DD-PBE0 on HSE06 geometries gives a Ti vacancy defect adjacent to an O vacancy defect (VTi–VO) in tetragonal strontium titanium oxide (space group I4/mcm) (charge -1, spin 1/2, on the O site with 4 Sr and 2 Ti at a mean 2.49 Å, about C1 symmetry, nucleus: Sr with 11 O at 2.51 to 2.84 Å, 2.51 Å from the atom with the most spin) (remark: this charge is never the stable one; some of the distortion may be the host's own; the isotropic part lacks core polarization) an isotropic HFC of ⁸⁷Sr of 2.56 MHz and an axial hyperfine constant b(⁸⁷Sr) (with A∥ = a + 2b) of -0.19 MHz.